Simulation summary

ZnNiPt2O6 (Cmmm) / r2SCAN+U / average self-force constant of Zn 106 N/m / average self-force constant of Ni 373 N/m / average self-force constant of Pt 686 N/m / average self-force constant of O 288 N/m